DFT results

Within DFT-PBEsol, the sodium gallium sulfide NaGaS2 in #122 is found to have a formation energy of -1.0 eV/atom.
half-Heusler AsIrTi was studied in r2SCAN+rVV10, where its mean atomic volume equals 17 Å3/atom.